Computed values

We ran r2SCAN meta-GGA on a Ga atom (neighbours O at 1.89, 1.94, 1.94, 1.95 and 2.13 Å; nearest metal Zn at 2.80 Å; 1.7 Å from the defect) at an O vacancy (charge +2; the missing O was bonded to 2 Ga and 1 Zn; nearest metals Ga at 1.7 Å, Zn at 1.9 Å, Ga at 1.9 Å, Zn at 3.3 Å and In at 3.3 Å) in amorphous mixed oxide of indium, gallium and zinc in the atomic proportions 1:1:2 (remark: such values missed their lab check; a learned potential made the glass; the structure isn't a minimum in HSE06; includes a lasting rearrangement of the glass) and found that its ⁷¹Ga quadrupole coupling constant (C_Q) is 24.8 MHz and its asymmetry parameter η of the electric field gradient tensor is 0.37.

We ran LDA on r2SCAN+rVV10 geometries on the NiSi2/AlN/NiSi2 stack in short circuit ((0001)-oriented wurtzite film, Si-terminated (001) electrodes) (8 cation layers thick, fluorite-structure NiSi2 strained to match the film, single domain with abrupt interfaces) (remark: the same calculation in r2SCAN+rVV10 missed its lab check; an electrode reconstructed; includes any change in the interface's bonding) and found that its electron barrier change ΔΦn upon polarization switching (away from the electrode minus toward it) is -0.65 eV.

When a Zn atom (bonded to 4 O at 1.96 to 2.10 Å) in a-In-Zn-O (cation ratio In:Zn = 1:5) (quenched sample no. 1, free of defects) is calculated with HSE06 on r2SCAN geometries (remark: such values missed their lab check; a learned potential made the glass), the nuclear quadrupole coupling constant C_Q of ⁶⁷Zn is 20.8 MHz.

We ran ωB97X-D3(BJ) on an intermediate of the gas-phase ligand exchange CoCp2 + AlH3 → CoHCp + AlH2Cp (doublet, with both the old and the new bonds) and found that its Al-C internuclear distance for the bond formed in going from reactants to products is 2.12 Å and its Mayer bond order (MBO) of the Al–C bond created during the reaction is 0.80.

When SiH(NMe2)3 adsorbed on bare Pt(111) (non-dissociative adsorption, θ = 0.94 nm⁻²) is calculated with r2SCAN+rVV10 (remark: at best metastable, as a reacted form is lower in r2SCAN+rVV10), the minimum H-Pt distance between adsorbate H and surface Pt is 1.64 Å, the largest change in Si-H bond length on adsorption is 0.170 Å, the largest change in Si-N bond length on adsorption is -0.027 Å and the largest change in C-H bond length on adsorption is 0.012 Å.

We ran CCSD(T)//ωB97X-D3(BJ) on the gas-phase dissociative electron attachment e⁻ + Al(SiH3)Cl → AlCl⁻ + SiH3 (remark: not checked against measurements) and found that its thermochemical threshold at 0 K is 0.84 eV.

When decomposition of adsorbed CH3C(O)CC(CH3)O to adsorbed CH3C(C)O and adsorbed CH3CO on the Ir(111) surface is calculated with RPBE//rev-vdW-DF2 (remark: not checked against measurements), the ΔEr (each adsorbed species calculated separately) is -0.48 eV.

When the reaction SiCl2(g) + H* → SiHCl2* (insertion in a surface bond) at a surface Sn atom next to Ge on Ge(001)-2x1:H (surface supercell of 2.56 nm²) is calculated with transition-state theory on RPBE//r2SCAN+rVV10 (remark: not checked against measurements), the log10 of the gas-surface reaction rate in s⁻¹ per free site at a reactant gas pressure of 1 Torr and 300 °C is -2.5, the log10 of the gas-surface reaction rate in s⁻¹ per free site at a reactant gas pressure of 1 Torr and 400 °C is -1.9 and the log10 of the gas-surface reaction rate in s⁻¹ per free site at a reactant gas pressure of 1 Torr and 500 °C is -1.5.

We ran r2SCAN+rVV10 on h-BN-like AlN with 33.3% Lu substitution on the cation sublattice, layers constrained to be planar (epitaxially strained to the (0001) plane of the wurtzite phase at +3% biaxial strain, single Al32Lu16N48 SQS) (remark: not checked against measurements) and found that its ΔE vs. wurtzite film is 155.0 meV per formula unit.

When one H2O molecule in amorphous Sc2O3 (at one cell's lowest site, centred 1.94 Å from the nearest atom of the undisturbed glass, closest contact H to O 1.26 Å, at rest) is calculated with r2SCAN+rVV10 (remark: a learned potential made the glass; bonds of the glass change; for the intact gas, which may also react with the glass), the guest harm. vib. freq. (7th highest, glass fixed) is 530 cm⁻¹, the guest harm. vib. freq. (8th highest, glass fixed) is 490 cm⁻¹ and the guest harm. vib. freq. (9th highest, glass fixed) is 300 cm⁻¹.

We ran B2GP-PLYP-D3(BJ)//ωB97X-D3(BJ) on the Br⁻ + GeF2⁺ ion-pair channel of gas-phase GeF2Br under electron impact (remark: not checked against measurements) and found that its thermochemical threshold at 0 K is 9.35 eV.

When Sc2BC2 (I4/mmm, no. 139) (r2SCAN lattice parameters and atomic positions) is calculated with LAK + Boltzmann transport with a constant mean free path (remark: not checked against measurements), the orbital magnetoresistance with the field perpendicular to the current (three-axis average, field × mean free path = 100 T nm) is 0.52 %, the orbital magnetoresistance with the field perpendicular to the current (three-axis average, field × mean free path = 1000 T nm) is 14 %, the longitudinal orbital MR (three-axis average, field × mean free path = 100 T nm) is 0.24 % and the longitudinal orbital MR (three-axis average, field × mean free path = 1000 T nm) is 8.7 %.

We ran r2SCAN-D4//ωB97X-D3(BJ) on the gas-phase silylation reaction Ga(C2H5)3 + Si2H6 → Ga(C2H5)2(SiH3) + SiH3CH2CH3 (remark: not checked against measurements) and found that its activation enthalpy at 298 K relative to the separated reactants on the singlet surface is 105.8 kJ/mol.

We ran PBEsol ΔSCF on r2SCAN+rVV10 geometries on a Cl atom (in Cl2P; bonded to P) of reacted PCl3 (split into Cl2P (on Ni and Si) and Cl (on Si)) on NiSi(010) (clean surface, Pnma indexing, b = shortest axis) (adsorbate coverage of 0.89 per nm²) (remark: its lab check passed, but had no case like this; the thin slab distorts; the surface is metastable, as it has a lower form; other products may be lower) and found that its binding energy Eb of the chlorine 2p3/2 level with respect to the Fermi energy after calibration to one experimental line is 199.03 eV.

When one CO molecule in phosphosilicate glass with one P to eight Si (modelled as Si32P4O74) (at one cell's bottleneck, centred 2.24 Å from the nearest atom of the undisturbed glass, closest contact C to O 2.58 Å) is calculated with rev-vdW-DF2 on r2SCAN+rVV10 geometries (remark: not checked against measurements; the glass is a bond-switching model; what the saddle joins is unconfirmed; the top is approximate, as no saddle converged), the Ea for permeation (highest transition state on the easiest route through the glass vs. the free gas) is 0.85 eV and the migration barrier from the lowest-energy site to the highest saddle point on the most favorable path through the glass is 1.10 eV.

When the Σ41 (910)[001] symmetric tilt grain boundary in bcc Nb is calculated with r2SCAN meta-GGA (remark: not checked against measurements), the W_sep (perfect crystal, cleaved on the boundary planes) is 4.94 J m-2.

We ran r2SCAN meta-GGA on interstitial Pt in alpha-quartz SiO2 (P3221) (charge 0) (remark: such values missed their lab check) and found that its initial-state O 1s core-level binding energy shift relative to the pristine crystal for an atom 3.2 Å from the defect center is 0.16 eV, its initial-state O 1s core-level binding energy shift relative to the pristine crystal for an atom 3.3 Å from the defect center is -0.40 eV, its O 1s binding energy shift from the defect-free crystal in the initial-state approximation, for one atom 3.4 Å from the defect centre (lower value of 2 site types at this distance) is 0.04 eV, its initial-state O 1s core-level binding energy shift relative to the pristine crystal for an atom 3.4 Å from the defect center (higher value of 2 inequivalent site types at that distance) is 0.22 eV, its initial-state O 1s core-level binding energy shift relative to the pristine crystal for an atom 3.6 Å from the defect center is -0.38 eV and its initial-state O 1s core-level binding energy shift relative to the pristine crystal for an atom 3.7 Å from the defect center is 0.32 eV.

When the gas-phase reaction Bi(NEt2)3 + NH3 → Bi(NH2)(NEt2)2 + HNEt2 is calculated with ωB97M-V//PBE0-D3(BJ) (remark: not checked against measurements; the barrier from the reactants' complex may be much higher), the enthalpy of activation at 298 K (one step, relative to separated reactants) is 57.9 kJ/mol, the one-step Gibbs activation energy at 298 K and 1 bar with respect to the free reactants is 106 kJ/mol, the one-step Gibbs activation energy at 500 K and 1 bar with respect to the free reactants is 139 kJ/mol and the one-step Gibbs activation energy at 700 K and 1 bar with respect to the free reactants is 170 kJ/mol.

When the reaction MoH2Cp2* → MoH2(Cp)* + (Cp)* on Si-terminated tetragonal MoSi2(112) is calculated with harmonic transition-state theory on r2SCAN+rVV10//rev-vdW-DF2 (remark: the same calculation in rev-vdW-DF2 missed its lab check on barriers; DFT didn't follow the whole path), the log10 k_fwd (s⁻¹) at 200 °C is 0.2, the log10 k_fwd (s⁻¹) at 300 °C is 2.4, the log10 k_fwd (s⁻¹) at 400 °C is 4.0 and the reactive sticking coefficient at 300 °C (log10) is -2.8.

We ran r2SCAN meta-GGA on ZnO in the NaCl (B1) structure containing 4.17% sodium and 4.17% scandium on the metal sites (σ = 0, single SQS configuration, Zn44Na2Sc2O48) (remark: the same calculation in r2SCAN+rVV10 missed its lab check) and found that its total energy relative to the wurtzite structure is 146.8 meV per formula unit.

When gaseous MoS2 (name: molybdenum disulfide) is calculated with ωB97M-V//ωB97X-D3(BJ) (remark: not checked against measurements), the adiabatic IE is 8.11 eV, the vertical electron affinity is 2.30 eV, the EA_ad is 2.68 eV and the anion vertical detachment energy is 3.04 eV.

When trisilylamine adsorbed on bare Rh(111) (coverage 1.01 per nm², reacted: split into Si3NH3 (on Rh) and 6 × H (on Rh), 6 Si-H bonds opened) is calculated with rev-vdW-DF2, the minimum Si-Rh distance between adsorbate Si and surface Rh is 2.31 Å.

We ran LAK on r2SCAN geometries on an O atom (neighbours Ga at 1.88 Å (which has 4 O), Ga at 1.88 Å (4 O), In at 2.16 Å (5 O); 2.19 Å from the defect) at an O vacancy (charge +1; the missing O was bonded to 1 In and 2 Ga; nearest metals Ga at 1.8 Å, Ga at 1.9 Å, In at 2.2 Å, Ga at 3.0 Å and Ga at 3.2 Å) in amorphous mixed oxide of indium, gallium and zinc in the atomic proportions 1:4:1 (remark: not checked against measurements; a learned potential made the glass; this form is never the stable one in HSE06) and found that its isotropic ¹⁷O hyperfine constant a_iso is -71.0 MHz, its oxygen-17 principal hyperfine parameter A of smallest magnitude is -52.0 MHz, its ¹⁷O hyperfine coupling Ayy (intermediate-magnitude principal value) is -53.0 MHz and its ¹⁷O hyperfine principal value (largest in magnitude) is -108 MHz.

When the reaction Si-H + H2 → Si-H + H2 of one molecule with one Si-H bond in SiN:H (amorphous, H content 20 at.%, model Si44N62H26) (one 1.49 Å bond chosen for a low-energy saddle point, first coordination shell 1 H + 3 N around the attacked Si and 1 Si around the leaving H) is calculated with PBE0-D3(BJ) on r2SCAN+rVV10 geometries (remark: the glass is a bond-switching model), the calculated Eg(Γ) before the molecule arrives is 6.19 eV, the calculated Eg (supercell, Γ, pre-reaction complex) is 6.20 eV, the calculated Eg(Γ) at the transition state is 6.12 eV and the calculated supercell band gap at Γ in the product state is 6.19 eV.

When atomic Si adsorbed on Si-terminated C54-TiSi2(111) precovered with 8.8 Si per nm² (A = 1.36 nm²) is calculated with r2SCAN+rVV10//rev-vdW-DF2 (remark: the same calculation in rev-vdW-DF2 missed its lab check on clean surfaces), the formation energy (reference species: SiH4(g), H2(g)) is 0.58 eV.

When WHCl⁻ formation by electron attachment to gas-phase WH2Cl with loss of a neutral hydrogen atom is calculated with ωB97M-V//ωB97X-D3(BJ) (remark: not checked against measurements), the thermochemical threshold at 0 K is 1.62 eV.

When the gas-phase ion-pair formation e⁻ + Mg(OH)(OtBu) → Mg(OH)⁻ + OtBu⁺ (rearranged) + e⁻ is calculated with r2SCAN-D4//ωB97X-D3(BJ) (remark: not checked against measurements), the thermochemical threshold at 0 K is 8.79 eV.

We ran HSE06 on r2SCAN geometries on an O atom (neighbours Ga at 1.85 Å (which has 3 O), Zn at 1.92 Å (4 O), In at 2.14 Å (6 O); 3.21 Å from the defect) at an O vacancy (charge +1; the missing O was bonded to 1 Ga and 2 Zn; nearest metals Zn at 1.8 Å, Ga at 1.9 Å, Zn at 2.3 Å, Zn at 3.5 Å and Zn at 3.6 Å) in amorphous mixed oxide of indium, gallium and zinc in the atomic proportions 1:1:4 (remark: not checked against measurements; a learned potential made the glass; this form is never the stable one in HSE06) and found that its isotropic ¹⁷O hyperfine constant a_iso is -22.9 MHz, its oxygen-17 principal hyperfine parameter A of smallest magnitude is -12.3 MHz, its ¹⁷O hyperfine coupling Ayy (intermediate-magnitude principal value) is -12.6 MHz and its ¹⁷O hyperfine principal value (largest in magnitude) is -43.9 MHz.

We ran HISS on an O vacancy with added H and F near the interface of amorphous Al2O3 on amorphous InGaZn4O7 (0.2 Å into the amorphous Al2O3 from interface 1) (remark: one site in one model; a nearby site is lower; a lower state of another sort isn't counted; not checked against measurements) and found that its binding energy (positive if bound) relative to a free H atom and a free F atom (charge +1 before and after) is 6.03 eV.

We ran ωB97M-V//PBE0-D3(BJ) on the gas-phase reaction AgMe → Ag + Me (remark: may be wrong, to judge by measurements) and found that its BDE_298 is 186.8 kJ/mol, its Gibbs energy change on reaction at 298 K and 1 bar is 153 kJ/mol, its Gibbs energy change on reaction at 500 K and 1 bar is 129 kJ/mol and its Gibbs energy change on reaction at 700 K and 1 bar is 106 kJ/mol.

We ran rev-vdW-DF2//r2SCAN+rVV10 on Si(OEt)4 adsorbed on hydroxylated bixbyite Y2O3(111), with 3.1 bridging OH per nm² (non-dissociative adsorption, θ = 0.52 nm⁻²) (remark: not checked against measurements) and found that its energy of adsorption, negative when adsorption is favorable is -2.22 eV.

We ran r2SCAN+rVV10 on a free-standing (110) film of 8 cation layers cut from monoclinic (P21/c) ZrO2 (with 1 NH3 taken up on each face per 39 Å² cell) (remark: not checked against measurements) and found that its ⟨d_bond⟩ in cation layer 1 from the surface (both faces averaged) is 2.098 Å, its ⟨d_bond⟩ in cation layer 2 from the surface (both faces averaged) is 2.139 Å, its ⟨d_bond⟩ in cation layer 3 from the surface (both faces averaged) is 2.135 Å and its ⟨d_bond⟩ in cation layer 4 from the surface (both faces averaged) is 2.141 Å.